As8Ga7Hg (P-4m2), distant pair / DFT-PBEsol (remark: doubtful: it includes the strain energy of another functional's geometry) / E(pair) − E(isolated defects): 0.206 eV
AgAl3 (C2/m), (010)-oriented surface, 4.4 Å thick film / PBE+D3(BJ) / surface energy γ: 1.31 J/m2
barium diazenide (C2/c), (010)-oriented surface, 8.7 Å thick film / DFT-r2SCAN / mean density of states in a window of roughly ±0.2 eV centred on E_F: 0.543 states/eV per atom
calcium dicarbide (Cmcm), (001)-oriented surface, 11.9 Å thick film / DFT-PBE / mean density of states in a window of roughly ±0.2 eV centred on E_F: 0.233 states/eV per atom
CdMgS2 (P3m1), (11-20)-oriented surface, 6.1 Å thick film / r²SCAN+rVV10 / surface energy γ: 0.66 J/m2
Pt2Se3Te (P3m1), I atom occupying a Se lattice site (site 2 of 3), x_I = 16.7% / rev-vdW-DF2 / mean density of states in a window of roughly ±0.4 eV centred on E_F: 0.420 states/eV per atom
As2GaIn3PSb (Pm) / DFT-r2SCAN (remark: doubtful: so small a gap may close between the k-points) / theoretical VBM–CBM gap: 0.03 eV
Cd3Se2Te (P3m1), (11-20) surface, 8.8 Å film / DFT-PBEsol / mean nearest-neighbour distance: 2.625 Å / slab thickness between the outermost nuclei: 7.516 Å / shortest interatomic distance: 2.582 Å
Bi5SbTe9 (Cm) / PET-OMat-S+D3(BJ) (machine-learned potential) / enthalpy of formation: -0.21 eV atom⁻¹
AsBrSn2 (Pmn21) / rev-vdW-DF2 (remark: without LO-TO splitting) / ω_max(Γ): 205 cm^-1
Ga2SSe (P3m1), ultrathin sheet, 3-layer slab / PBE+D3(BJ) / harmonic mean of the directional hole effective masses: 2.990 m_e
Al2PSb (R3m), (11-20)-oriented surface, 12.4 Å thick film / LAK / ionisation energy: 5.06 eV